Formula, Symmetry, Method, E_form [eV per atom]
In8Ir2CaSr, Pmm2, vdW-DF2, -0.28